formula; symmetry; method; ΔEf [eV/atom]
Cu₂Fe₄Ti₅Zr; I4/mmm; GGA-PBEsol; -0.3
IrPtNi2Al4; R-3m; LDA; -0.9